Crystal, Case, Functional, Remark, Smallest-magnitude principal value of the ³¹P hyperfine tensor [MHz], Intermediate-magnitude principal value of the ³¹P hyperfine tensor [MHz], Strongest principal phosphorus-31 hyperfine coupling [MHz]
gallium phosphide (GaP), "Sn atom occupying a P lattice site, charge +1, spin 1, about C3v symmetry, nucleus: P with 4 Ga at 2.34 to 2.38 Å, 3.88 Å from the atom with the most spin, mean of 6 alike", HSE06 hybrid DFT, the ground state is unsure; the isotropic part lacks core polarization, 5.92, 7.78, 46.1